1. thermal ALD of NiSi on Ni/Si-terminated NiSi(111) from NiCp2, then SiH3N(CH3)2, doses: 10 Pa for 2 s then 100 Pa for 10 s, with 5 s purges: a mean-field microkinetic model on optB88-vdW//rev-vdW-DF2 (worse than guessing on published processes) (remark: this model missed its lab check; the model has no sink for the precursor's carbon, so any that stays limits growth; no growth of NiSi, with solid C favoured; that may be false, as this functional puts deposition too far uphill) net GPC (Ni, 200 °C) 0.00 atoms/nm², net GPC (Si, 200 °C) 0.00 atoms/nm², net GPC (Ni, 300 °C) 0.00 atoms/nm², net GPC (Si, 300 °C) 0.00 atoms/nm²
2. reaction GaH2(AsH3)(g) → GaH(AsH3)(g) + H(g): B2GP-PLYP-D3(BJ)//ωB97X-D3(BJ) (remark: not checked against measurements) bond strength (BDE, 0 K) 1.80 eV
3. WOBr2(ads) → WBr2(ads) + O(ads) on the W(110) surface: rev-vdW-DF2 (remark: this method puts whole depositions too far uphill) reaction energy relative to isolated adsorbed species, without coadsorbate interactions -0.92 eV
4. reaction Ru(PhEt)(chd)* → Ru(PhEt)* + chd* on Ru(0001) precovered with 10.1 H per nm², 1.59 nm² cell, PhEt: ethylbenzene, chd: 1,3-cyclohexadiene: harmonic transition-state theory on RPBE//rev-vdW-DF2 (remark: the search may have missed a lower arrangement of the layer; only an estimate, as no saddle converged; may be too fast, as any rise to the separated fragments isn't counted; the reactant is unbound in this method, so this means little) log10 of the rate constant of the forward reaction in s⁻¹ at 200 °C -16.5, log10 of the rate constant of the forward reaction in s⁻¹ at 300 °C -10.9, log10 of the rate constant of the forward reaction in s⁻¹ at 400 °C -7.0
5. a-InGaZnO (In:Ga:Zn = 2:1:1), O atom (neighbours Zn at 1.90 Å (which has 4 O), Zn at 1.96 Å (4 O), Zn at 1.97 Å (3 O), In at 2.19 Å (6 O); H at 2.14 Å; 2.02 Å from the defect) at an O vacancy holding one H (charge -1; as H on metal; the missing O was bonded to 1 Ga and 2 Zn; nearest metals Zn at 1.6 Å, Ga at 1.6 Å, Zn at 2.2 Å, Zn at 2.6 Å and In at 3.3 Å): HSE06 ΔSCF on r²SCAN geometries (remark: not checked against measurements; a learned potential made the glass; the structure isn't a minimum in HSE06; it may ionize in a larger cell; metals trap two of the electrons, and in HSE06 such forms are almost never as stable as charge +1; without the cell's charged background, about 0.2 eV higher per unit of positive charge) oxygen 1s core-level binding energy minus its mean value in the film without defects -0.57 eV
6. wurtzite AlN containing 8.33 at.% yttrium relative to total cations, (0001) film, +3% epitaxial strain, one Al44Y4N48 SQS supercell: DFT-LDA (remark: the same calculation in r2SCAN+rVV10 missed its lab check) εxx^∞ (x ⊥ c) 4.84, extraordinary component of the high-frequency dielectric tensor, E ∥ c 5.01
7. cyclo[CCCHCHCHCH] adsorbed on Mo(110): rev-vdW-DF2 q_Bader(ads) -1.06 e, Δφ on adsorption at 1.12 nm² per adsorbate -0.58 eV, ω_max of the adsorbate (harmonic) 3096 cm^-1
8. NiCl2(10-14), ligand transfer Cl* + Al(CH3)3 → CH3* + AlCl(CH3)2, which hands CH3 to a top Ni atom (originally bonded to 5 Cl), 1.44 nm² cell: HSE06-D3(BJ)//r²SCAN+rVV10 (remark: r2SCAN+rVV10 missed its lab check on barriers; a lower path may exist; its electronic state is in doubt; no saddle was found; the product has a lower form) reaction barrier with respect to the adsorbed reactant 2.41 eV, effective activation energy Ea,eff (largest uphill climb from any state to a later one, desorption included) 2.41 eV
9. As2Se3 with an amorphous structure, reaction As-As + H2O → As-OH + H-As of one molecule with one As-As bond, at one 2.52 Å bond picked for a low transition state, with the attacked As bonded to 2 Se and 1 As, and the leaving As to 2 Se and 1 As at angles of 86° and 96° to the bond: PBE0-D3(BJ) on r²SCAN+rVV10 geometries (remark: a learned potential made the glass) calculated Eg(Γ) before the molecule arrives 2.62 eV, calculated HOMO–LUMO gap of the reactant-complex cell at Γ 2.40 eV, calculated Γ-point electronic gap of the cell in the reaction's final state 2.55 eV
10. Nb (Im-3m), free-standing (100) slab, 2.99 nm thick,, number of atomic layers: 18, T: 300 K, transport axis: [001]: PBEsol + non-self-consistent spin-orbit coupling on rescaled r²SCAN geometries (remark: not checked against measurements) ballistic-limit G/W (chemical potential shift Δμ = -0.2 eV) 64.3 G₀/nm, ballistic-limit G/W (chemical potential shift Δμ = -0.1 eV) 59.3 G₀/nm, ballistic-limit G/W (chemical potential shift Δμ = +0.1 eV) 49.8 G₀/nm, ballistic-limit G/W (chemical potential shift Δμ = +0.2 eV) 42.9 G₀/nm
11. α-Al2O3 (R-3c), Si on Al's site, charge -1, no free-carrier scattering, 1e20 defects/cm³, averaged over directions: r²SCAN + T-matrix and Boltzmann transport (remark: this method missed its lab check on dopants that give free carriers) lattice thermal conductivity κL at room temperature in the mass-only approximation for defect scattering 39.5 W m-1 K-1
12. the reaction Al(C2H5)Cl* → Al(C2H5)* + Cl* on Al/Sc-terminated Al3Sc(111): r²SCAN+rVV10//rev-vdW-DF2 (remark: the same calculation in rev-vdW-DF2 missed its lab check) activation energy from the adsorbed reactant 0.21 eV
13. amorphous In-Ga-Zn oxide (In:Ga:Zn = 10:1:1), O atom (bonded to 4 In at 2.09 to 2.30 Å), defect-free, quenched sample 3: LAK on r²SCAN geometries (remark: such values missed their lab check; a learned potential made the glass) ¹⁷O quadrupolar coupling constant C_Q -2.61 MHz
14. gas-phase dissociative ionization e⁻ + Mg(NMe2)(OH) → Mg(OH)⁺ + NMe2 + 2 e⁻: CCSD(T)//ωB97X-D3(BJ) (remark: not checked against measurements) thermochemical reaction threshold ΔE(0 K) 10.33 eV
15. solid C3H6Cl6Ge3 (SMILES [Cl][Ge]1([Cl])[CH2][Ge]([Cl])([Cl])[CH2][Ge]([Cl])([Cl])[CH2]1), hypothetical molecular crystal isostructural with its silicon counterpart, space group P-1, 2 formula units per primitive cell: r²SCAN+rVV10//rev-vdW-DF2 (remark: the same calculation in rev-vdW-DF2 missed its lab check on differences between like compounds; melting and decomposition are ignored) log₁₀[p_vap(25 °C)/Pa] -3.3, log₁₀[p_vap(75 °C)/Pa] -0.5, log₁₀[p_vap(125 °C)/Pa] 1.6, log₁₀[p_vap(175 °C)/Pa] 3.2, temperature for a sublimation pressure of 1 Torr 413 K
16. amorphous SiO2 with a surface OH density of 4.1 nm⁻², C atom (in a molecule with no bond to the surface; bonded to 3 H and O; one of 3 alike) of intact adsorbed SiPh(OMe)3, adsorbed at a surface density of 0.69 × 10¹⁴ per cm²: HSE06 ΔSCF on r²SCAN+rVV10 geometries (remark: not checked against measurements; one small patch, and a learned potential made the glass; the surface is metastable, as it has a lower form) core-level C 1s binding-energy shift (relative to C bonded to 3 H and O in gaseous SiPh(OMe)3) 0.09 eV
17. Zn substituting for one Ir atom in the first layer of the Ir(100) surface: rev-vdW-DF2 (remark: the real surface reconstructs, unlike this one) Δz of Zn from the topmost clean-surface atoms (positive outward) 0.21 Å, off-site displacement of Zn 0.21 Å, r(Zn–nearest Ir) 2.77 Å, Bader net atomic charge Q(Zn) 0.45 e, maximum host-atom displacement Δr_max 0.04 Å
18. gas-phase dissociative ionization e⁻ + Mg(OH)(OiPr) → Mg(OH)⁺ + OiPr + 2 e⁻: PBE0-D3(BJ)//ωB97X-D3(BJ) (remark: not checked against measurements) thermochemical reaction threshold ΔE(0 K) 11.37 eV
19. one added water molecule (whole or as two hydroxyls) in amorphous In-Ga oxide (In:Ga = 3:1), at a site beside a void where it rests at charge 0 as two hydroxyls, with O bonded to In at 2.08 Å, In at 2.18 Å, and O bonded to Ga at 2.02 Å, In at 2.11 Å, Fermi level at the conduction band minimum, against water vapour: HSE06 (relaxed in HSE06) (remark: a learned potential made the glass; not checked against measurements, and a related check on crystals missed; without dispersion; one site in one model) E_form, charge state 0 -0.55 eV
20. a-InGaZnO (In:Ga:Zn = 5:1:6), O atom (bonded to 2 In and 2 Zn; 2.09 Å from the defect) at an O vacancy holding one H (charge -1; as H on metal; the missing O was bonded to 2 In and 2 Zn; nearest metals Zn at 1.8 Å, In at 2.0 Å, Zn at 2.3 Å, In at 2.7 Å and In at 3.7 Å): LAK on r²SCAN geometries (remark: such values missed their lab check; a learned potential made the glass; it may ionize in a larger cell; metals trap two of the electrons, and in HSE06 such forms are almost never as stable as charge +1) ¹⁷O quadrupolar coupling constant C_Q 2.51 MHz
21. MgAl2O4 with an amorphous structure, reaction Mg-O + H2O → Mg-OH + H-O of one molecule with one Mg-O bond, at one 2.27 Å bond picked for a low transition state, with the attacked Mg bonded to 5 O, and the leaving O to 2 Al and 2 Mg at angles of 86°, 89° and 127° to the bond, in the product: r²SCAN+rVV10 (remark: a learned potential made the glass; other bonds change too) attacked-Mg Bader charge 1.70 e, QTAIM charge of the leaving O atom -1.53 e, AIM charge on the oxygen atom from the reactant molecule -1.46 e, AIM charge on the hydrogen atom being transferred 0.62 e
22. aqueous oxidation of the Si-Si bond of Si(GeH3)2(OH)-SiH3 (a cluster model of SiGe) by peracetic acid, 3 addl. explicit H2O, 1 M etchant, alt. path (not lowest found), stepwise oxidation: LC-ωPBE-D3(BJ)/SMD//B3LYP-D4 (remark: this method missed its lab check) Gibbs free energy of activation ΔG‡ at 25 °C for the greatest climb from the reactants or any previously reached minimum 106.8 kJ/mol
23. gas-phase dissociative ionization e⁻ + MoCl3(NEt2) → MoCl2(NEt2) + Cl⁺ + 2 e⁻: r²SCAN-D4//ωB97X-D3(BJ) (remark: not checked against measurements) thermochemical reaction threshold ΔE(0 K) 16.64 eV
24. β-Si3N4(0001) with mixed NH2 (6.0 per nm²) and NH (6.0 per nm²) termination, reaction N-TaCl4* + NH3 → N-TaCl3(NH2)* + HCl (co-reactant's ligand exchange; following N-H* + TaCl5 → N-TaCl4* + HCl; the grafted Ta is bonded to one N of the surface; one surface proton has also moved), surface supercell of 1.50 nm²: RPBE//r²SCAN+rVV10 (remark: not checked against measurements; other bonds change too) net reaction energy including product desorption, from separated reactants to separated products 0.89 eV, reaction energy ΔE, separated reactants → adsorbed products (before desorption) 0.59 eV, energy of desorption of the gaseous product 0.29 eV
25. YB6 (Pm-3m), r2SCAN structure: r2SCAN meta-GGA areal ballistic conductance for transport normal to the (001) plane 0.510 ×10¹⁵ S/m², areal ballistic conductance for transport normal to the (110) plane 0.471 ×10¹⁵ S/m², areal ballistic conductance for transport normal to the (111) plane 0.479 ×10¹⁵ S/m²
26. cell of 16 MgO formula units in the NaCl structure with 4 Be substituting for Mg, one quasi-random cell, (111) film at 0% biaxial strain, space group P1, pseudocubic axes a ≤ b ≤ c, single domain at 0 K and fixed strain: DFT (PBEsol) (remark: the same calculation in r2SCAN+rVV10 missed its lab check; for one orientation of the dopants; r2SCAN+rVV10 misses the rise in permittivity seen in real (Be,Mg)O films) average static dielectric constant 10.2, static dielectric constant perpendicular to the film 9.58, εa(0) 9.80, static permittivity εb 10.3, c-axis static κ 10.6
27. Al,Si-codoped m-HfO2 (P21/c), 12.5% Al and 6.25% Si per cation site, compensating V_O on 3.12% of O sites, no applied stress, one SQS realization with cell contents Hf26Al4Si2O62: DFT-LDA (remark: not checked against measurements) mean electronic dielectric constant 4.64
28. adsorbate-free Y2O3(111) (bixbyite), reaction Y* + BCl3(g) → [1 B in Y's place]* + YCl3(g) at a top Y atom (originally bonded to 5 O), cell area 1.94 nm²: HSE06-D3(BJ)//r²SCAN+rVV10 (remark: not checked against measurements) ΔE of the conversion reaction 0.94 eV
29. NbReSi (Ima2), r2SCAN cell and atomic positions, with b > a > c: HSE06 hybrid DFT average carrier speed at the Fermi level 3.68 ×10⁵ m/s
30. wurtzite Al0.67Sc0.33N containing 16.7 at.% lanthanum relative to total cations, (0001) film, +2% epitaxial strain, one Al24Sc16La8N48 SQS supercell, single-domain state: DFT-LDA (remark: the same calculation in r2SCAN+rVV10 missed its lab check) effective piezoelectric coefficient d33,f of a clamped film along the film normal 16.87 pm/V
31. cubic AlP, H replacing P (HP): DD-RSH-CAM (2+/0) charge transition level above the VBM 1.31 eV, (2+/0) charge transition level below the CBM 1.18 eV, (0/-) charge transition level above the VBM 2.32 eV, (0/-) charge transition level below the CBM 0.17 eV
32. a-InGaZnO (In:Ga:Zn = 4:1:1), O atom (bonded to 2 In and 2 Ga at 1.90 to 2.33 Å), quenched structure 4, no defects: LAK on r²SCAN geometries (remark: such values missed their lab check; a learned potential made the glass) ¹⁷O quadrupolar coupling constant C_Q -2.30 MHz